Computed values

Within r²SCAN, S on Sb's site at the Sb core of the 30° Shockley partial in GaSb (space group F-43m) (Burgers vector 1/6⟨112⟩, line along ⟨110⟩, glide plane (111), core structure: glide set, with its core atoms paired along the line, one defect per 17.3 Å of line) (remark: this method missed its lab check in Si; includes the potential of a charged line, which depends on the cell) is found to have a defect–dislocation binding energy at EF = EV + 0.09 eV, positive for attraction of 0.55 eV and a defect–dislocation binding energy at EF = EV + 0.36 eV, positive for attraction of 1.09 eV.

Within r²SCAN, Cd on Al's site at the threading mixed (a+c) dislocation in AlN (space group P63mc) (Burgers vector 1/3⟨11-23⟩, line along [0001], glide plane (1-100), lowest core structure found, one defect per 10.0 Å of line) (remark: this method missed its lab check in Si; may not be converged with the cell's size) is found to have a dislocation binding energy of the defect with charge -1, positive if attractive of 2.27 eV and a dislocation binding energy of the defect with charge 0, positive if attractive of 3.03 eV.

Within HSE06 on r²SCAN geometries, H_i at the 30° As-core Shockley partial in cubic AlAs (aluminium arsenide) (space group F-43m, no. 216) (Burgers vector 1/6⟨112⟩, line along ⟨110⟩, glide plane (111), core structure: glide set, with its core atoms paired along the line, one defect per 16.1 Å of line) (remark: the same calculation in r2SCAN missed its lab check in Si; includes the potential of a charged line, which depends on the cell) is found to have a defect–dislocation binding energy at EF = EV + 0.68 eV, positive for attraction of 0.65 eV and a defect–dislocation binding energy at EF = EV + 1.34 eV, positive for attraction of 1.37 eV.

Within HSE06 on r²SCAN geometries, substitutional Be on the Ga site at a mixed-type threading dislocation with b = a + c in hexagonal GaN (gallium mononitride) (space group P6_3mc, no. 186) (1/3⟨11-23⟩ dislocation on (1-100), line parallel to [0001], energetically preferred core among those found, defect–defect distance along the line 10.4 Å) (remark: the same calculation in r2SCAN missed its lab check in Si; may not be converged with the cell's size; the clean core glided as it trapped holes) is found to have a defect–dislocation binding energy at EF = EV + 1 eV, positive for attraction of 1.93 eV and a defect–dislocation binding energy at EF = EV + 2.79 eV, positive for attraction of 1.67 eV.

Substitutional Hf on the Ta site at the 1/2⟨111⟩ screw dislocation in cubic Ta (elemental tantalum) (space group Im-3m, no. 229) (Burgers vector b = 1/2⟨111⟩, ξ = ⟨111⟩, linear defect density of 1 per 8.5 Å) was studied in GGA-PBEsol (remark: the same calculation in r2SCAN missed its lab check), where its binding energy to the dislocation (positive = attractive) equals 0.20 eV.

Interstitial Mo at the ⟨100⟩ edge dislocation in Mo (space group Im-3m) (Burgers vector ⟨100⟩, line along ⟨011⟩, glide plane (011), one defect per 8.9 Å of line) was studied in GGA-PBEsol (remark: the same calculation in r2SCAN missed its lab check in other metals; may not be converged with the cell's size), where its binding energy to the dislocation (positive = attractive) equals 8.20 eV.

Cd on Zn's site at the threading mixed (a+c) dislocation in ZnO (space group P63mc) (Burgers vector 1/3⟨11-23⟩, line along [0001], glide plane (1-100), lowest core structure found, one defect per 10.4 Å of line) was studied in dielectric-dependent r²SCAN hybrid on r²SCAN geometries (remark: the same calculation in r2SCAN missed its lab check in Si; may not be converged with the cell's size), where its dislocation binding energy of the defect with charge 0, positive if attractive equals 0.62 eV.

Cu on Al's site at the Al core of the 30° Shockley partial in AlP (space group F-43m) (Burgers vector 1/6⟨112⟩, line along ⟨110⟩, glide plane (111), core structure: glide set, with its core atoms paired along the line, one defect per 15.5 Å of line) was studied in HSE06 on r²SCAN geometries (remark: the same calculation in r2SCAN missed its lab check in Si), where its defect–dislocation binding energy at EF = EV + 1.21 eV, positive for attraction equals 2.15 eV and its defect–dislocation binding energy at EF = EV + 2.28 eV, positive for attraction equals 0.12 eV.